Computed values

A neutral Pt-on-Ge antisite (next to 3 Pd and 6 Pt) in PdPtGe [P31m] (27-atom cell, from the pure elements) was studied in DFT (PBEsol), where its energy of formation equals 3.28 eV.

Within r2SCAN meta-GGA, neutral Ba_i in Ba2SrCaSe4 [P2/m] (32-site supercell) is found to have a greatest distance moved by any host atom of 2.645 Å.

Within rVV10, ZrSnS3Se [Cm] is found to have a K0 of 33 GPa.

Ag6Cu3AlIn2 [C2/m] was studied in HSE06 hybrid DFT, where its calculated energy gap equals 0.00 eV.